Calculated properties

## isolated neutral Al–Ba atom pair, lowest-energy electronic solution found, vs. two non-interacting atoms
scalar-relativistic MP2 results
remark: not checked against measurements
E_int at R = 0.7 Å: 484.7 eV
E_int at R = 0.8 Å: 304.4 eV
E_int at R = 0.9 Å: 201.5 eV
E_int at R = 1 Å: 140.5 eV
E_int at R = 1.1 Å: 100.9 eV
E_int at R = 1.2 Å: 72.79 eV

## isolated neutral Rb–Mo atom pair, lowest-energy electronic solution found, vs. two non-interacting atoms
scalar-relativistic LDA results
remark: not checked against measurements
E_int at R = 2.4 Å: 0.149 eV
E_int at R = 2.6 Å: -0.395 eV
E_int at R = 2.8 Å: -0.743 eV
E_int at R = 3 Å: -0.939 eV